Compound  Symmetry  Theory  Resistivity times mean free path along worst axis [×10⁻¹⁶ Ω m²]
Y2MgIr4Ga3  P-4m2  r2SCAN  21.4
TiSnS₂  P3m1, No. 156  r2SCAN+rVV10  23.7
Rh₃InSnSe₂  R3̄m, No. 166  r2SCAN  64.9
Sc₂Hf₂Al  Cmcm, No. 63  r2SCAN  57.6
Ti3SnO  Cmcm  r2SCAN  24.8
LaMg₂Pd₂Sn₂  R3̄m, No. 166  r2SCAN  23.8
TiPdAl5  P4/mmm  r2SCAN  29.3
TiTaB  Cmcm, No. 63  r2SCAN  15.7
SrZn4  Cmcm  r2SCAN  16.9
BaMg₄Cu  Pmma, No. 51  r2SCAN  36.0
ScMgZn₆  Amm2, No. 38  r2SCAN  13.9
LaPdSb  P6₃/mmc, No. 194  r2SCAN+rVV10  400
Ca₂PtSn₂  C2/m, No. 12  r2SCAN  62.6
PdAu₁₅  P6̄m2, No. 187  r2SCAN  10.3
Zr₅TaFe₄  P4/mmm, No. 123  r2SCAN  59.4
TiMo₂  I4/mmm, No. 139  r2SCAN  15.7